{"formula": "MgSiO3", "sg": "R32", "xc": "rigid-ion Morse (force field)", "bulk elastic modulus [GPa]": 215, "experiment": "MgSiO3 (Ca-poor pyroxene): bulk modulus 108 GPa (adiabatic)"}